Calculated properties

[r²SCAN and r²SCAN+rVV10] ZnIn2Se2S2 (space group C2): high-frequency relative permittivity = 6.24, ionic contribution to the dielectric constant = 3.36, RI = 2.50, optical birefringence = 0.046, R (below E_g) = 0.183, clamped-ion polarisability = 26.8 Å³ per formula unit